Computed values

* Rh<sub>3</sub>Lu<sub>3</sub>LiNa<sub>2</sub>Sb<sub>3</sub> [#44]: TASK CBM effective mass 0.28 m_0
* BiSbIn<sub>2</sub>O<sub>6</sub> [#146]: DFT (r2SCAN) CBM effective mass 0.89 m_0
* HfSn2PtSe8 [Cm]: HLE17 CBM effective mass 0.72 m_0
* Rb<sub>4</sub>SSe [#166]: LAK CBM effective mass 0.34 m_0
* Cd3ZnS3Te [P3m1]: HISS CBM effective mass 0.17 m_0
* SbSeCl [#166], 2D form, layer count 5: DFT (LDA) CBM effective mass 0.18 m_0
* Pb5SnSe6 [Amm2], sheet, 2 layers: r2SCAN+rVV10 CBM effective mass 0.14 m_0
* Na<sub>2</sub>Te<sub>2</sub>AsPO<sub>10</sub> [#1]: DFT (r2SCAN) CBM effective mass 1.39 m_0
* In<sub>2</sub>TeSe [#10]: r2SCAN+D3(BJ) CBM effective mass 0.12 m_0
* Au<sub>2</sub>O<sub>3</sub> (gold oxide) [#43]: DFT (r2SCAN) CBM effective mass 0.90 m_0
* Mg<sub>2</sub>AgGaS<sub>4</sub> (magnesium silver gallium sulfide) [#121]: TASK CBM effective mass 0.30 m_0
* Hf<sub>2</sub>Pt<sub>2</sub>AlSb (hafnium platinum aluminum antimonide) [#122]: DFT-PBEsol CBM effective mass 0.73 m_0
* ZnSr<sub>2</sub>O<sub>2</sub>I<sub>2</sub> [#139], 2D form, layer count 3: EV93 CBM effective mass 0.38 m_0
* SiGeC<sub>3</sub> [#8]: GFN1-xTB (tight binding) CBM effective mass 0.46 m_0
* Mo<sub>4</sub>S<sub>5</sub>Se<sub>2</sub>Te [#6], 2D form, layer count 1: rVV10 CBM effective mass 0.58 m_0
* Ca<sub>2</sub>PbBr<sub>6</sub> (calcium lead bromide) [#12]: r2SCAN+D3(BJ) CBM effective mass 0.87 m_0